B substituting for C in Ti3AlC2 (P63/mmc) (1 in 16) was studied in DFT (r2SCAN), where its substitutional energy equals 1.55 eV.
A Mg dopant on a Sc site (Mg_Sc) in In2N3Sc (P-3m1) (1 out of 4) was studied in DFT-PBEsol, where its substitutional energy equals 3.35 eV.
A Fe dopant on a Mn site (Fe_Mn) in Br6GeMn2 (C2/m) (1 out of 8) was studied in MACE-MPA-0 (machine-learned potential) (remark: doubtful: it includes the strain energy of another functional's geometry), where its substitutional energy equals 1.24 eV.
Hf substituting for Ti in ScTi2Al4 (I4/mmm) (1 in 8) was studied in r²SCAN+SOC (remark: doubtful: it includes the strain energy of another functional's geometry), where its substitutional energy equals 0.31 eV.
Within PET-OMat-S (machine-learned potential), an In dopant on a Ti site (In_Ti) in Pd3Ti2 (C2/m) (1 out of 12) is found to have a substitutional energy of 0.11 eV.
Sc substituting for Y in LaY2Pd9 (P4/mmm) (1 in 4) was studied in OFR2 (remark: doubtful: it includes the strain energy of another functional's geometry), where its substitutional energy equals 0.13 eV.
Within r²SCAN+rVV10, a Cl dopant on a Se site (Cl_Se) (site 2 of 2) in CrNaSe2 (R3m) (1 out of 14) (remark: doubtful: it includes the strain energy of another functional's geometry) is found to have a substitutional energy of -0.30 eV.
Within DFT (r2SCAN), a Si dopant on a Sb site (Si_Sb) (site 3 of 4) in Al4AsGaSb4 (R3m) (1 out of 28) (remark: doubtful) is found to have a substitutional energy of 1.26 eV.
A Cu dopant on an Al site (Cu_Al) (next to 6 Al and 8 Ru) in Al3Ru2 (I4/mmm) (1 out of 15) was studied in mBEEF (remark: doubtful: it includes the strain energy of another functional's geometry), where its substitutional energy equals 2.47 eV.
Within PET-MAD-S 1.6 (machine-learned potential), a Zr dopant on a La site (Zr_La) in NP-LaPdSn (1 out of 8) is found to have a substitutional energy of 1.18 eV.
Within BEEF-vdW, W substituting for Hf in HfMnAu4 (P4/mmm) (1 in 4) (remark: doubtful: it includes the strain energy of another functional's geometry) is found to have a substitutional energy of 3.19 eV.
Within DFT (r2SCAN), a Sn dopant on a Pb site (Sn_Pb) in LaPbPd (P31m) (1 out of 9) is found to have a substitutional energy of -0.37 eV.
Within hybrid DFT (HSE06), a Co dopant on a Mn site (Co_Mn) in Al3LaMn (R-3m) (1 out of 7) is found to have a substitutional energy of -1.76 eV.
Within MS1, Cd substituting for Al in In5AlP4As2 (Pm) (1 in 4) (remark: doubtful: it includes the strain energy of another functional's geometry) is found to have a substitutional energy of 1.90 eV.
Na substituting for Sr in SrAuIn2Ge (I4mm) (1 in 5) was studied in PET-OMat-S (machine-learned potential), where its substitutional energy equals 1.43 eV.
Within SevenNet-0 (machine-learned potential), a Pd dopant on a Ru site (Pd_Ru) in CaGa3Ru2 (Cmcm) (1 out of 8) is found to have a substitutional energy of -0.62 eV.